formula, symmetry, functional, remark, energy of formation [eV per atom], experiment
Li2HfO3, C2/c, PBE, -, -2.84, "formation enthalpy -1774 kJ/mol (monoclinic, 298 K)"
AuPtSn8, C222, PBE, doubtful: it includes the strain energy of another functional's geometry, -0.15, -
BrCo2P, P-6m2, PET-OMat-S (machine-learned potential), -, -0.20, -
Ni2Pd, Immm, PET-OMat-S (machine-learned potential), -, 0.03, -
HfN3Ti2, I4/mmm, PBEsol, -, -1.93, -
Nb2O9Sr3Zr, P-3m1, r²SCAN, -, -3.23, -
As2S9SbTl9, P3m1, MACE-MPA-0 (machine-learned potential), -, -0.33, -
Bi2MgO6, P42/mnm, SevenNet-l3i5 (machine-learned potential), -, -1.24, -
Mo4S7Se, P3m1, SevenNet-0+D3(BJ) (machine-learned potential), -, -1.00, -
ordered Zr0.25Ti0.75N, Cmmm, PBE, -, -1.69, -
Ba2PbAs2, Cmc21, PBEsol, -, -0.83, -
HfMoCo2Si2, Pmn21, WC, doubtful: it includes the strain energy of another functional's geometry, -0.72, -
LaLuO6Y2, P3m1, WC, doubtful: it includes the strain energy of another functional's geometry, -3.64, -
ordered Si0.125Ge0.875, R3, LDA, -, 0.14, -
Fe6CoNiB8, C2, MACE-MPA-0 (machine-learned potential), -, -0.34, -
Ni3RuSi8, Pm-3m, optB88-vdW, -, -0.27, -